DFT results

1. SrIrPt (Imma), 193Ir Mössbauer spectrum: r2SCAN meta-GGA isomer shift against Ir metal (Ir) 0.88 mm/s
2. rhombohedral IrNi2La (R-3m, rhombohedral), 193Ir Mössbauer spectrum: r2SCAN meta-GGA isomer shift against Ir metal (Ir) 1.49 mm/s
3. orthorhombic IrW5Ta6 (Immm, orthorhombic), 193Ir Mössbauer spectrum: r2SCAN meta-GGA isomer shift against Ir metal (Ir) 1.11 mm/s
4. IrPdP (P4/nmm), 193Ir Mössbauer spectrum: r2SCAN meta-GGA isomer shift against Ir metal (Ir) -0.77 mm/s
5. orthorhombic IrRhSr2Ge2 (Ibam, orthorhombic), 193Ir Mössbauer spectrum: r2SCAN+rVV10 isomer shift against Ir metal (Ir) -0.38 mm/s
6. monoclinic IrCe4Br5 (C2/m, monoclinic), 193Ir Mössbauer spectrum: r2SCAN meta-GGA isomer shift against Ir metal (Ir) 3.72 mm/s
7. orthorhombic PdIrLa2Si4 (Amm2, orthorhombic), 193Ir Mössbauer spectrum: r2SCAN meta-GGA isomer shift against Ir metal (Ir) 0.78 mm/s
8. cubic InCuIrMg (F-43m, cubic), 193Ir Mössbauer spectrum: r2SCAN meta-GGA isomer shift against Ir metal (Ir) 0.10 mm/s, quadrupole splitting (Ir) 0.00 mm/s
9. RhIrZn2 (Cm), 193Ir Mössbauer spectrum: r2SCAN meta-GGA isomer shift against Ir metal (Ir) -0.15 mm/s
10. monoclinic PtIrLa3 (C2/m, monoclinic), 193Ir Mössbauer spectrum: r2SCAN meta-GGA isomer shift against Ir metal (Ir) 3.45 mm/s
11. La8Ru3Ir2 (C2/m), 193Ir Mössbauer spectrum: r2SCAN meta-GGA isomer shift against Ir metal (Ir) 3.13 mm/s
12. V6IrAs (Pm-3), 193Ir Mössbauer spectrum: r2SCAN meta-GGA isomer shift against Ir metal (Ir) 2.35 mm/s, quadrupole splitting (Ir) 0.00 mm/s
13. tetragonal Ir2Mg2Sr (I4/mmm, tetragonal), 193Ir Mössbauer spectrum: r2SCAN meta-GGA isomer shift against Ir metal (Ir) 1.98 mm/s
14. orthorhombic CuIrRhTi (Pmmm, orthorhombic), 193Ir Mössbauer spectrum: r2SCAN meta-GGA isomer shift against Ir metal (Ir) 0.80 mm/s
15. orthorhombic CuIrSr (Imma, orthorhombic), 193Ir Mössbauer spectrum: r2SCAN meta-GGA isomer shift against Ir metal (Ir) 1.11 mm/s
16. tetragonal GaIrNiLa2 (P4/nmm, tetragonal), 193Ir Mössbauer spectrum: r2SCAN meta-GGA isomer shift against Ir metal (Ir) 3.52 mm/s
17. La3Ir2Cu2Ge4 (Immm), 193Ir Mössbauer spectrum: r2SCAN meta-GGA isomer shift against Ir metal (Ir) -0.48 mm/s
18. Ir2CuB (Cmcm), 193Ir Mössbauer spectrum: r2SCAN meta-GGA isomer shift against Ir metal (Ir) -0.56 mm/s
19. tetragonal Bi2IrCa (P4/nmm, tetragonal), 193Ir Mössbauer spectrum: r2SCAN+rVV10 isomer shift against Ir metal (Ir) -0.91 mm/s
20. La12RuIr6 (R-3), 193Ir Mössbauer spectrum: r2SCAN meta-GGA isomer shift against Ir metal (Ir) 3.16 mm/s
21. tetragonal Pd3Ir (I4/mmm, tetragonal), 193Ir Mössbauer spectrum: r2SCAN meta-GGA isomer shift against Ir metal (Ir) -0.16 mm/s
22. tetragonal Al2Ir2Mn2TaHf (P-4m2, tetragonal), 193Ir Mössbauer spectrum: r2SCAN meta-GGA isomer shift against Ir metal (Ir) 0.97 mm/s
23. orthorhombic Ir2Ni3La (Cmmm, orthorhombic), 193Ir Mössbauer spectrum: r2SCAN meta-GGA isomer shift against Ir metal (Ir) 1.49 mm/s
24. IrCuGa (P-6m2), 193Ir Mössbauer spectrum: r2SCAN meta-GGA isomer shift against Ir metal (Ir) -0.96 mm/s
25. orthorhombic IrPtBa2N2 (Pmmm, orthorhombic), 193Ir Mössbauer spectrum: r2SCAN meta-GGA isomer shift against Ir metal (Ir) 1.85 mm/s
26. La2IrCu2 (C2/m), 193Ir Mössbauer spectrum: r2SCAN meta-GGA isomer shift against Ir metal (Ir) 2.20 mm/s
27. tetragonal TiIr2Ge (I4/mmm, tetragonal), 193Ir Mössbauer spectrum: r2SCAN meta-GGA isomer shift against Ir metal (Ir) -0.21 mm/s
28. tetragonal Ir2Ru (I4/mmm, tetragonal), 193Ir Mössbauer spectrum: r2SCAN meta-GGA isomer shift against Ir metal (Ir) 0.43 mm/s
29. IrV5Te12 (Cm), 193Ir Mössbauer spectrum: r2SCAN+rVV10 isomer shift against Ir metal (Ir) -0.79 mm/s
30. tetragonal IrCaPN (P4/nmm, tetragonal), 193Ir Mössbauer spectrum: r2SCAN meta-GGA isomer shift against Ir metal (Ir) -0.47 mm/s
31. tetragonal Ga3IrSc4 (P4/mmm, tetragonal), 193Ir Mössbauer spectrum: r2SCAN meta-GGA isomer shift against Ir metal (Ir) 1.32 mm/s
32. monoclinic Ag5Ir2La4 (P2/m, monoclinic), 193Ir Mössbauer spectrum: r2SCAN meta-GGA isomer shift against Ir metal (Ir) 2.26 mm/s